the reaction CH2C(O)O* + O* → CHC(O)O* + OH* on Ru(10-11); rev-vdW-DF2 (remark: this method missed its lab check); activation barrier from reactants adsorbed at infinite separation: 1.62 eV
the reaction MoBr4* + B* → MoBr3* + BBr* on Mo(110); r²SCAN+rVV10//rev-vdW-DF2 (remark: the same calculation in rev-vdW-DF2 missed its lab check; only an estimate, as no saddle converged; a reactant or product has no intact minimum; further bonds break past the saddle); activation barrier from reactants adsorbed at infinite separation: 0.98 eV